We ran SevenNet-l3i5 (machine-learned potential) on ZrTiSi (space group P6̄2m) and found that its shear modulus (Hill average) is 46.34 GPa, its Young's modulus (Hill average) is 124.4 GPa, its elastic constant C11 is 187.8 GPa, its elastic constant C12 is 106.2 GPa, its elastic constant C13 is 109.6 GPa and its elastic constant C33 is 159.6 GPa.
When InScN2 (space group P-3m1) is calculated with r2SCAN+rVV10, the electron effective mass is 0.19 electron masses.
We ran LDA on gray Se (shear strain of +4.5% between the [112̄0] and [0001] directions) and found that its median energy of the optical transitions is 3.320 eV.
We ran PBEsol on PbOsF₆ (space group R3̄m) and found that its lowest optical phonon at the zone centre (negative if imaginary) is -38.78 cm⁻¹.